Computed values

* Ba2CuTeO6 (space group I4/mmm): r²SCAN+U heat of formation -2.09 eV per atom
* KSrBi2O6 (space group I-42m): r2SCAN heat of formation -1.64 eV per atom
* BaZnS2 (space group Pnma): r²SCAN+rVV10 heat of formation -1.70 eV per atom
* TaMo8 (space group I4/mmm): r2SCAN heat of formation -0.06 eV per atom
* MnNi4 (space group I4/m): r2SCAN heat of formation -0.11 eV per atom
* Sb4AsTe7 (space group P-3m1): rev-vdW-DF2 heat of formation -0.06 eV per atom
* Ca2Co2GeN (space group Immm): r2SCAN heat of formation -0.57 eV per atom
* ScTa3N4 (space group Pm-3m): r2SCAN heat of formation -1.33 eV per atom
* LiBiPd2O4 (space group P4/nmm): HSE06 heat of formation -1.06 eV per atom
* GaSiTe3 (space group P-31m): HSE06+D3 heat of formation -0.20 eV per atom
* BiNiSe (space group P213): r²SCAN+rVV10 heat of formation -0.28 eV per atom
* K3Tl3Bi2 (space group Cmcm): r2SCAN heat of formation -0.32 eV per atom
* AsSe2 (space group P-3m1): r²SCAN+rVV10 heat of formation -0.01 eV per atom
* La3Bi2Se (space group P-3m1): PBEsol heat of formation -1.37 eV per atom
* Pa3B2C4 (space group Immm): r2SCAN heat of formation -0.64 eV per atom
* BaCrTeO6 (space group C2): r2SCAN heat of formation -2.05 eV per atom
* CoZnGa2 (space group P42/mnm): r2SCAN heat of formation -0.17 eV per atom
* Ni5Zn2Sn (space group I4/mmm): r2SCAN heat of formation -0.17 eV per atom
* Na3OI (space group Pm-3m): r2SCAN heat of formation -1.43 eV per atom
* NiAlTeO6 (space group P42nm): r²SCAN+U heat of formation -1.74 eV per atom
* ordered Ga0.25Al0.75N (space group Cm): r2SCAN heat of formation -1.38 eV per atom
* BiCu3Ni4O12 (space group Im-3): r2SCAN heat of formation -0.94 eV per atom
* SrSi2O5 (space group C2/c): r2SCAN heat of formation -3.15 eV per atom
* Li2MnF6 (lithium hexafluoromanganate(IV)) (space group P42/mnm): r²SCAN+U heat of formation -2.90 eV per atom
* Ag2ZnMnO4 (space group P2/c): r²SCAN+U heat of formation -1.26 eV per atom
* monoclinic GaAlO3 (space group C2/m): r2SCAN heat of formation -2.67 eV per atom
* La2Zn5Ga3 (space group Ibam): r2SCAN heat of formation -0.54 eV per atom
* N2S3O (space group Cc): r²SCAN+rVV10 heat of formation 0.10 eV per atom
* SrSb4O11 (space group P6322): r2SCAN heat of formation -1.75 eV per atom
* CdTl8 (space group I4/mmm): r2SCAN heat of formation 0.03 eV per atom
* ZrMoN (space group P4/nmm): r2SCAN heat of formation -1.27 eV per atom
* In2TiO5 (space group Pnma): r2SCAN heat of formation -2.40 eV per atom